* AlHI(ads) → AlH(ads) + I(ads) on Al-terminated Al<sub>3</sub>Ta(110): rev-vdW-DF2 Al-I distance in the transition state (breaking bond) 3.62 Å, magnitude of the transition state's imaginary frequency (rigid slab) 26 cm-1, net Bader charge on the adsorbate in the transition state -0.98 e, zero-point correction to the forward barrier -0.04 eV